P-doped 4H-SiC (P6₃mc, 1.0×10²¹ cm⁻³, 2.08% of C sites substituted), periodic supercell, dopant charge state q = 0, h site next to 4 Si, undoped r2SCAN cell parameters, site point group 3m, SOC not included by DFT (r2SCAN) (remark: the same calculation in HSE06 missed its lab check; another form is close in energy, and other methods may prefer it) -> electron optical mass (pristine host, rigid-band model, same carrier concentration) 0.430 m₀, unscreened Drude plasma frequency of the pure host with equivalent rigid-band electron doping 1.80 eV
4H-SiC (P63mc) doped with 7.6×10²⁰ cm⁻³ P (1.56% of the C sublattice), periodic supercell, dopant charge state q = 0, h site next to 4 Si, undoped r2SCAN cell parameters, site point group 3m, SOC not included by TASK on r2SCAN geometries (remark: the same calculation in HSE06 missed its lab check; another form is close in energy, and other methods may prefer it) -> electron optical mass (pristine host, rigid-band model, same carrier concentration) 0.407 m₀, unscreened Drude plasma frequency of the pure host with equivalent rigid-band electron doping 1.60 eV
2H-WSe2 (space group P63/mmc) with Ta replacing 4.17% of the W atoms (6.7×10²⁰ cm⁻³), layered bulk crystal, periodic neutral dopants, pristine r2SCAN+rVV10 cell, no SOC by LAK on r2SCAN+rVV10 geometries (remark: the same calculation in HSE06 missed its lab check; the sampled k-points may miss some valleys) -> optical effective mass m*_opt of the dopant-free host with as many holes and a uniform neutralizing background 0.830 m₀, unscreened ħω_p (undoped host, same hole concentration in jellium) 1.06 eV
3C-SiC:P (F-43m, [P] = 1.5×10²¹ cm⁻³, 3.12% of Si sites), non-SOC calculation, ordered array of neutral impurities, host at its undoped r2SCAN lattice constants by TASK on r2SCAN geometries (remark: the same calculation in HSE06 missed its lab check) -> electron optical mass (pristine host, rigid-band model, same carrier concentration) 0.348 m₀, unscreened Drude plasma frequency of the pure host with equivalent rigid-band electron doping 2.45 eV
2H-WS2 (P63/mmc) with V on 12.5% of the W sites (2.3×10²¹ cm⁻³), bulk layered crystal, periodic array of neutral dopants, at the undoped r2SCAN+rVV10 lattice, no spin-orbit coupling by r2SCAN on r2SCAN+rVV10 geometries (remark: the same calculation in HSE06 missed its lab check) -> rigid-band m*_opt of the dopant-free host at matched hole concentration 0.852 m₀, ħω_p (unscreened, undoped host in the RBA, equal hole density) 1.93 eV
3C-SiC:Bi (F-43m, [Bi] = 1.8×10²¹ cm⁻³, 3.7% of Si sites), non-SOC calculation, ordered array of neutral impurities, host at its undoped r2SCAN lattice constants by HSE06 on r2SCAN geometries (remark: this method missed its lab check) -> electron optical mass (pristine host, rigid-band model, same carrier concentration) 0.371 m₀, unscreened Drude plasma frequency of the pure host with equivalent rigid-band electron doping 2.58 eV
P-doped 4H-SiC (P6₃mc, 1.0×10²¹ cm⁻³, 2.08% of Si sites substituted), neutral impurity under periodic boundary conditions, cubic-like (k) site surrounded by 4 C, site-symmetry group 3m, cell held at the undoped r2SCAN lattice, without spin-orbit coupling by DFT (r2SCAN) (remark: the same calculation in HSE06 missed its lab check; another form is close in energy, and other methods may prefer it) -> electron optical mass (pristine host, rigid-band model, same carrier concentration) 0.430 m₀, unscreened Drude plasma frequency of the pure host with equivalent rigid-band electron doping 1.80 eV
4H-SiC (P63mc) with B on 2.78% of the Si sites (1.3×10²¹ cm⁻³), periodic array of neutral dopants, site beside 4 C (hexagonal), at the undoped r2SCAN lattice, site symmetry 3m, no spin-orbit coupling by DFT (r2SCAN) (remark: the same calculation in HSE06 missed its lab check; another form is close in energy, and other methods may prefer it) -> rigid-band m*_opt of the dopant-free host at matched hole concentration 1.07 m₀, ħω_p (unscreened, undoped host in the RBA, equal hole density) 1.32 eV
Si3Ge (P-4m2) with Ga on 12.5% of the Ge sites (1.5×10²¹ cm⁻³), ordered alloy, periodic array of neutral dopants, at the undoped r2SCAN lattice, no spin-orbit coupling by TASK on r2SCAN geometries (remark: the same calculation in HSE06 missed its lab check) -> rigid-band m*_opt of the dopant-free host at matched hole concentration 0.344 m₀, ħω_p (unscreened, undoped host in the RBA, equal hole density) 2.46 eV
Si3Ge (space group P-4m2) with 4.17% of the Si atoms replaced by B (1.5×10²¹ cm⁻³), ordered alloy, periodic array of neutral dopants, site beside 4 Si, at the undoped r2SCAN lattice, site symmetry -42m, no spin-orbit coupling by HSE06 on r2SCAN geometries (remark: this method missed its lab check; another form is close in energy, and other methods may prefer it) -> rigid-band m*_opt of the dopant-free host at matched hole concentration 0.375 m₀, ħω_p (unscreened, undoped host in the RBA, equal hole density) 2.36 eV
SiGe:Bi (F-43m, N_Bi = 2.2×10²⁰ cm⁻³, 0.926% of Ge sites), non-SOC calculation, ordered alloy host at its undoped r2SCAN lattice constants, periodic neutral impurity array by TASK on r2SCAN geometries (remark: the same calculation in HSE06 missed its lab check) -> electron optical mass (pristine host, rigid-band model, same carrier concentration) 0.306 m₀, unscreened Drude plasma frequency of the pure host with equivalent rigid-band electron doping 0.988 eV
c-Si (Fd-3m) at a substitutional As doping level of 3.9×10²⁰ cm⁻³ (atomic fraction 0.781%), non-SOC calculation, ordered array of neutral impurities, host at its undoped r2SCAN lattice constants by DFT (r2SCAN) (remark: the same calculation in HSE06 missed its lab check) -> electron optical mass (pristine host, rigid-band model, same carrier concentration) 0.337 m₀, unscreened Drude plasma frequency of the pure host with equivalent rigid-band electron doping 1.26 eV
crystalline Si3Ge (P-4m2) with 7.5×10²⁰ cm⁻³ of Sb impurities at 2.08% Si-site occupancy, ordered alloy, periodic array of neutral dopants, site beside 2 Si and 2 Ge, at the undoped r2SCAN lattice, site symmetry mm2, no spin-orbit coupling by LAK on r2SCAN geometries (remark: the same calculation in HSE06 missed its lab check; another form is close in energy, and other methods may prefer it; the sampled k-points may miss some valleys) -> m*_opt (undoped host + jellium, same electron concentration) 0.456 m₀, unscreened ħω_p (undoped host, same electron count, jellium background) 1.51 eV
crystalline Si3Ge (P-4m2) with 2.5×10²⁰ cm⁻³ of Al impurities at 0.694% Si-site occupancy, ordered alloy, periodic array of neutral dopants, site beside 2 Si and 2 Ge, at the undoped r2SCAN lattice, site symmetry mm2, no spin-orbit coupling by DFT (r2SCAN) (remark: the same calculation in HSE06 missed its lab check; another form is close in energy, and other methods may prefer it) -> rigid-band m*_opt of the dopant-free host at matched hole concentration 0.317 m₀, ħω_p (unscreened, undoped host in the RBA, equal hole density) 1.05 eV
crystalline Si3Ge (P-4m2) with 7.5×10²⁰ cm⁻³ of Al impurities at 2.08% Si-site occupancy, ordered alloy, periodic array of neutral dopants, site beside 2 Si and 2 Ge, at the undoped r2SCAN lattice, site symmetry mm2, no spin-orbit coupling by TASK on r2SCAN geometries (remark: the same calculation in HSE06 missed its lab check; another form is close in energy, and other methods may prefer it) -> rigid-band m*_opt of the dopant-free host at matched hole concentration 0.315 m₀, ħω_p (unscreened, undoped host in the RBA, equal hole density) 1.82 eV
2H-MoS2 (space group P63/mmc) with Ta replacing 4.17% of the Mo atoms (7.7×10²⁰ cm⁻³), layered bulk crystal, periodic neutral dopants, pristine r2SCAN+rVV10 cell, no SOC by r2SCAN on r2SCAN+rVV10 geometries (remark: the same calculation in HSE06 missed its lab check) -> rigid-band m*_opt of the dopant-free host at matched hole concentration 0.858 m₀, ħω_p (unscreened, undoped host in the RBA, equal hole density) 1.11 eV
Te-doped Si (Fd-3m, 3.12 at.% substitutional Te, 1.5×10²¹ cm⁻³), non-SOC calculation, ordered array of neutral impurities, host at its undoped r2SCAN lattice constants by HSE06 on r2SCAN geometries (remark: this method missed its lab check) -> electron optical mass (pristine host, rigid-band model, same carrier concentration) 0.360 m₀, unscreened Drude plasma frequency of the pure host with equivalent rigid-band electron doping 3.44 eV
3C-SiC:B (F-43m, [B] = 1.5×10²¹ cm⁻³, 3.12% of Si sites), non-SOC calculation, ordered array of neutral impurities, host at its undoped r2SCAN lattice constants by HSE06 on r2SCAN geometries (remark: this method missed its lab check) -> rigid-band m*_opt of the dopant-free host at matched hole concentration 0.686 m₀, ħω_p (unscreened, undoped host in the RBA, equal hole density) 1.74 eV
2H-WSe2 (P63/mmc) with As on 6.25% of the Se sites (2.0×10²¹ cm⁻³), bulk layered crystal, periodic array of neutral dopants, at the undoped r2SCAN+rVV10 lattice, no spin-orbit coupling by r2SCAN on r2SCAN+rVV10 geometries (remark: the same calculation in HSE06 missed its lab check; the sampled k-points may miss some valleys) -> optical effective mass m*_opt of the dopant-free host with as many holes and a uniform neutralizing background 0.911 m₀, unscreened ħω_p (undoped host, same hole concentration in jellium) 1.75 eV
3C-SiC:As (F-43m, [As] = 1.5×10²¹ cm⁻³, 3.12% of Si sites), non-SOC calculation, ordered array of neutral impurities, host at its undoped r2SCAN lattice constants by HSE06 on r2SCAN geometries (remark: this method missed its lab check) -> electron optical mass (pristine host, rigid-band model, same carrier concentration) 0.362 m₀, unscreened Drude plasma frequency of the pure host with equivalent rigid-band electron doping 2.40 eV
2H-MoTe2 (P63/mmc) with 12.5% of the Mo atoms replaced by Nb (1.6×10²¹ cm⁻³), layered bulk crystal, periodic neutral dopants, pristine r2SCAN+rVV10 cell, no SOC by r2SCAN on r2SCAN+rVV10 geometries (remark: the same calculation in HSE06 missed its lab check) -> rigid-band m*_opt of the dopant-free host at matched hole concentration 1.42 m₀, ħω_p (unscreened, undoped host in the RBA, equal hole density) 1.25 eV
SiGe:In (F-43m, N_In = 8.7×10²⁰ cm⁻³, 3.7% of Si sites), non-SOC calculation, ordered alloy host at its undoped r2SCAN lattice constants, periodic neutral impurity array by DFT (r2SCAN) (remark: the same calculation in HSE06 missed its lab check) -> rigid-band m*_opt of the dopant-free host at matched hole concentration 0.325 m₀, ħω_p (unscreened, undoped host in the RBA, equal hole density) 1.92 eV
crystalline Si3Ge (P-4m2) with 2.5×10²⁰ cm⁻³ of B impurities at 2.08% Ge-site occupancy, non-SOC calculation, ordered alloy host at its undoped r2SCAN lattice constants, periodic neutral impurity array by DFT (r2SCAN) (remark: the same calculation in HSE06 missed its lab check) -> rigid-band m*_opt of the dopant-free host at matched hole concentration 0.317 m₀, ħω_p (unscreened, undoped host in the RBA, equal hole density) 1.05 eV
2H-WS2 (P63/mmc) with Ta on 12.5% of the W sites (2.3×10²¹ cm⁻³), bulk layered crystal, periodic array of neutral dopants, at the undoped r2SCAN+rVV10 lattice, no spin-orbit coupling by r2SCAN on r2SCAN+rVV10 geometries (remark: the same calculation in HSE06 missed its lab check) -> rigid-band m*_opt of the dopant-free host at matched hole concentration 0.852 m₀, ħω_p (unscreened, undoped host in the RBA, equal hole density) 1.93 eV
2H-MoSe2 (space group P63/mmc) with Ta replacing 4.17% of the Mo atoms (6.7×10²⁰ cm⁻³), layered bulk crystal, periodic neutral dopants, pristine r2SCAN+rVV10 cell, no SOC by r2SCAN on r2SCAN+rVV10 geometries (remark: the same calculation in HSE06 missed its lab check; the sampled k-points may miss some valleys) -> optical effective mass m*_opt of the dopant-free host with as many holes and a uniform neutralizing background 1.00 m₀, unscreened ħω_p (undoped host, same hole concentration in jellium) 0.961 eV
2H-WSe2 (space group P63/mmc) with V replacing 3.12% of the W atoms (5.0×10²⁰ cm⁻³), layered bulk crystal, periodic neutral dopants, pristine r2SCAN+rVV10 cell, no SOC by r2SCAN on r2SCAN+rVV10 geometries (remark: the same calculation in HSE06 missed its lab check; the sampled k-points may miss some valleys) -> optical effective mass m*_opt of the dopant-free host with as many holes and a uniform neutralizing background 0.889 m₀, unscreened ħω_p (undoped host, same hole concentration in jellium) 0.884 eV
3C-SiC (F-43m) at a substitutional Ga doping level of 4.5×10²⁰/cm³ (0.926% of Si sites), non-SOC calculation, ordered array of neutral impurities, host at its undoped r2SCAN lattice constants by DFT (r2SCAN) (remark: the same calculation in HSE06 missed its lab check) -> rigid-band m*_opt of the dopant-free host at matched hole concentration 0.682 m₀, ħω_p (unscreened, undoped host in the RBA, equal hole density) 0.951 eV
Si3Ge (P-4m2) with Bi on 0.694% of the Si sites (2.5×10²⁰ cm⁻³), ordered alloy, periodic array of neutral dopants, site beside 2 Si and 2 Ge, at the undoped r2SCAN lattice, site symmetry mm2, no spin-orbit coupling by DFT (r2SCAN) (remark: the same calculation in HSE06 missed its lab check; another form is close in energy, and other methods may prefer it) -> electron optical mass (pristine host, rigid-band model, same carrier concentration) 0.435 m₀, unscreened Drude plasma frequency of the pure host with equivalent rigid-band electron doping 0.892 eV
Si3Ge (P-4m2) with Te on 12.5% of the Ge sites (1.5×10²¹ cm⁻³), ordered alloy, periodic array of neutral dopants, at the undoped r2SCAN lattice, no spin-orbit coupling by LAK on r2SCAN geometries (remark: the same calculation in HSE06 missed its lab check; the sampled k-points may miss some valleys) -> m*_opt (undoped host + jellium, same electron concentration) 0.468 m₀, unscreened ħω_p (undoped host, same electron count, jellium background) 2.98 eV
2H-MoS2 (P63/mmc) with 12.5% of the Mo atoms replaced by V (2.3×10²¹ cm⁻³), layered bulk crystal, periodic neutral dopants, pristine r2SCAN+rVV10 cell, no SOC by TASK on r2SCAN+rVV10 geometries (remark: the same calculation in HSE06 missed its lab check) -> rigid-band m*_opt of the dopant-free host at matched hole concentration 0.937 m₀, ħω_p (unscreened, undoped host in the RBA, equal hole density) 1.84 eV
SiGe:Sb (F-43m, N_Sb = 8.7×10²⁰ cm⁻³, 3.7% of Ge sites), non-SOC calculation, ordered alloy host at its undoped r2SCAN lattice constants, periodic neutral impurity array by LAK on r2SCAN geometries (remark: the same calculation in HSE06 missed its lab check) -> electron optical mass (pristine host, rigid-band model, same carrier concentration) 0.385 m₀, unscreened Drude plasma frequency of the pure host with equivalent rigid-band electron doping 1.76 eV
In-doped Si (Fd-3m, 3.12 at.% substitutional In, 1.5×10²¹ cm⁻³), non-SOC calculation, ordered array of neutral impurities, host at its undoped r2SCAN lattice constants by LAK on r2SCAN geometries (remark: the same calculation in HSE06 missed its lab check) -> rigid-band m*_opt of the dopant-free host at matched hole concentration 0.409 m₀, ħω_p (unscreened, undoped host in the RBA, equal hole density) 2.29 eV